Computed values

According to LAK with a full core hole on r2SCAN geometries, an O atom (neighbours Ga at 1.98 Å (which has 5 O), In at 2.08 Å (4 O), In at 2.16 Å (6 O), In at 2.32 Å (7 O); 4.0 Å from the defect) at an O vacancy (charge +2; the missing O was bonded to 1 In, 2 Ga and 1 Zn; nearest metals Ga at 2.2 Å, Ga at 2.2 Å, In at 2.3 Å, Zn at 2.7 Å and In at 3.3 Å) in glassy InGaZnO4 (1 eV broadening, energy scale calibrated to ZnO's measured peak) (remark: such values missed their lab check; a learned potential made the glass) has an onset of the O K-edge absorption (where the cross-section reaches 0.25 Mb) of 531.70 eV, a centroid of the O K-edge absorption (over 528 to 548 eV) of 538.84 eV, a peak energy of the O K-edge absorption (1st of 2 peaks) of 534.1 eV and a peak energy of the O K-edge absorption (2nd of 2 peaks) of 538.9 eV.